{"compound": "Al(C2H5)3 adsorbed on Al/Ni-terminated NiAl(110) precovered with 2.1 CH2CHCH2 per nm²", "system": "0.94 nm² cell", "method": "rev-vdW-DF2", "shortest Al–Ni bond length between adsorbate and surface [Å]": 2.68, "maximum Al-C bond length within the adsorbate [Å]": 2.04, "longest carbon-carbon bond length in the adsorbate [Å]": 1.54}